Simulation summary

Task: estimate the WC result for Sn3SiO8 (Cmmm) (remark: doubtful: it includes the strain energy of another functional's geometry).
Answer: configurational energy (Immm ordering taken as zero) -16.17 meV atom⁻¹

Task: estimate the PBE result for orthorhombic ordered Sn0.5Si0.5HfO4 (#47) (remark: doubtful: it includes the strain energy of another functional's geometry).
Answer: configurational energy (Immm ordering taken as zero) 77.37 meV atom⁻¹

Q: What does r²SCAN give for orthorhombic ordered Sn0.25Si0.75O2 (#65)?
A: The configurational energy (Immm ordering taken as zero) is -13.39 meV atom⁻¹.

Q: What does vdW-DF-cx give for monoclinic Co2NiSi6 (#12) (C2/m configuration) (remark: doubtful: it includes the strain energy of another functional's geometry)?
A: The configurational energy (Immm ordering taken as zero) is 0.989 meV atom⁻¹.

Task: estimate the LDA result for monoclinic Sc2GaN3 (#12) (remark: doubtful: it includes the strain energy of another functional's geometry).
Answer: configurational energy (Immm ordering taken as zero) -0.631 meV atom⁻¹

Q: What does PBEsol give for orthorhombic ordered Ge0.25Si0.75O2 (#47)?
A: The configurational energy (Immm ordering taken as zero) is 7.917 meV atom⁻¹.

Task: estimate the r2SCAN+D3(BJ) result for HfZr3O8 (Pmmm).
Answer: configurational energy (Immm ordering taken as zero) 0.315 meV atom⁻¹

Task: estimate the PBEsol result for monoclinic Sc2AlN3 (#15) (remark: doubtful: it includes the strain energy of another functional's geometry).
Answer: configurational energy (Immm ordering taken as zero) 3.139 meV atom⁻¹

Task: estimate the PBEsol result for orthorhombic ordered Sn0.75Ge0.25O2 (#47).
Answer: configurational energy (Immm ordering taken as zero) 19.78 meV atom⁻¹